La2Hf2O7 (110) (Fd-3m)/Ca3WO6 (010) (P2_1/c) stack | r2SCAN+rVV10 with HSE06 band edges | valence offset (film less substrate) 0.325 eV | conduction offset (film less substrate) 1.61 eV